Simulation summary

At the HSE06 level, a silver atom occupying a gallium lattice site in ordered Ga0.875Al0.125As [No. 216] (ordered alloy, site 24g, 4 × As at ⟨d⟩ = 2.46 Å, μ_i = μ_i(elemental) for every species) (remark: not checked against measurements) shows a ΔH_f (E_F = E_VBM + E_g/2) of 2.40 eV, a stable charge state q at midgap E_F of -1 e, a defect formation energy at the valence band maximum (q = 0) of 2.80 eV, a defect formation energy at the valence band maximum (q = -1) of 3.14 eV and a defect formation energy at the valence band maximum (q = -2) of 3.91 eV.